Computed values

Q: What does rVV10 give for monoclinic HfSnS2Se2 [Cm]?
A: The a-axis lattice constant is 13.75 Å, the lattice constant b is 3.741 Å, the c-axis length is 6.699 Å, the crystal density is 5.677 g/cm^3, the average nearest-neighbor distance ⟨dNN⟩ is 2.603 Å and the conventional unit-cell parameter β is 118.2 degrees.

Task: estimate the WC result for KClF6 [R-3m] (remark: doubtful: it includes the strain energy of another functional's geometry).
Answer: formation enthalpy -1.28 eV per atom